First-principles data

1. Y2Zn3 (Fdd2): DFT-r2SCAN Y 4d electron count per atom (filled states) 2.5, occupied Y 4d band center relative to the Fermi level -1.52 eV, Zn 3d electron count per atom (filled states) 9.9, occupied Zn 3d band center relative to the Fermi level -7.20 eV
2. orthorhombic Ba2Bi3Pt (#69): r2SCAN+rVV10 Bi 6p electron count per atom (filled states) 3.8, occupied Bi 6p band center relative to the Fermi level -2.34 eV
3. Ba4InPu3O12 (P-1): r2SCAN+U Pu 6d electron count per atom (filled states) 1.5, occupied Pu 6d band center relative to the valence band maximum -3.59 eV, Pu 5f electron count per atom (filled states) 4.8, occupied Pu 5f band center relative to the valence band maximum -1.53 eV, O 2p electron count per atom (filled states) 4.9, occupied O 2p band center relative to the valence band maximum -2.68 eV
4. Ba2MgIn7 (P-4m2): DFT-r2SCAN Ba 5p electron count per atom (filled states) 6.0, occupied Ba 5p band center relative to the Fermi level -14.19 eV, In 5s electron count per atom (filled states) 1.2, occupied In 5s band center relative to the Fermi level -5.78 eV, In 5p electron count per atom (filled states) 2.4, occupied In 5p band center relative to the Fermi level -2.67 eV
5. tetragonal NTaTi (#123): DFT-r2SCAN Ti 3d electron count per atom (filled states) 2.6, occupied Ti 3d band center relative to the Fermi level -2.92 eV, Ta 5d electron count per atom (filled states) 3.8, occupied Ta 5d band center relative to the Fermi level -2.25 eV, N 2p electron count per atom (filled states) 4.1, occupied N 2p band center relative to the Fermi level -5.48 eV
6. monoclinic AuBa2Pd6Si (#12): DFT-r2SCAN Si 3p electron count per atom (filled states) 2.7, occupied Si 3p band center relative to the Fermi level -3.68 eV
7. hexagonal Sn6V6Y (#191): DFT-r2SCAN Y 4d electron count per atom (filled states) 2.4, occupied Y 4d band center relative to the Fermi level -2.25 eV, V 3d electron count per atom (filled states) 4.0, occupied V 3d band center relative to the Fermi level -1.40 eV, Sn 5s electron count per atom (filled states) 1.4, occupied Sn 5s band center relative to the Fermi level -7.66 eV
8. C22H18CuN10O14S4 (P-1): r2SCAN+rVV10 Cu 3d electron count per atom (filled states) 9.2, occupied Cu 3d band center relative to the valence band maximum -2.32 eV, C 2p electron count per atom (filled states) 2.6, occupied C 2p band center relative to the valence band maximum -5.17 eV, O 2p electron count per atom (filled states) 4.4, occupied O 2p band center relative to the valence band maximum -3.93 eV
9. orthorhombic CaGa4Pt2Sc (#38): DFT-r2SCAN Ga 4p electron count per atom (filled states) 2.4, occupied Ga 4p band center relative to the Fermi level -3.23 eV
10. monoclinic CsFO7P2Si (#4): DFT-r2SCAN O 2p electron count per atom (filled states) 5.1, occupied O 2p band center relative to the valence band maximum -3.24 eV, F 2p electron count per atom (filled states) 5.7, occupied F 2p band center relative to the valence band maximum -3.37 eV
11. rhombohedral Ir2PtSc4 (#166): DFT-r2SCAN Sc 3d electron count per atom (filled states) 1.8, occupied Sc 3d band center relative to the Fermi level -2.36 eV, Ir 5d electron count per atom (filled states) 8.2, occupied Ir 5d band center relative to the Fermi level -2.76 eV, Pt 5d electron count per atom (filled states) 9.0, occupied Pt 5d band center relative to the Fermi level -3.87 eV
12. trigonal GeSb4Te4 (#164): r2SCAN+rVV10 Ge 4s electron count per atom (filled states) 1.9, occupied Ge 4s band center relative to the Fermi level -7.89 eV, Ge 4p electron count per atom (filled states) 2.2, Sb 5s electron count per atom (filled states) 1.9, occupied Sb 5s band center relative to the Fermi level -9.45 eV, Sb 5p electron count per atom (filled states) 3.0